With r²SCAN+rVV10, we obtain for CdGe₆Te₇ (space group R3) a volumetric mass density of 6.29 g cm⁻³, a ΔE vs. competing phases of 46 meV/atom and an E_coh of 3.17 eV/atom.
Calculations on Si28B4C31 (space group P-43m) with r2SCAN yield a volumetric mass density of 3.11 g cm⁻³, a ΔE vs. competing phases of 44 meV/atom and an E_coh of 6.45 eV/atom.
With r²SCAN with the gap of HSE06, with independent particles, we obtain for chalcopyrite AgGaS₂ (gap: HSE06, wavelength: 193, period: 100, width: 30, height: 150) a film n at 193 nm of 2.52 and a k_film(193 nm) of 1.42.
With r2SCAN, we obtain for Nb6AuIn (space group P4/mmm) a volume of 18.3 Å³ per atom.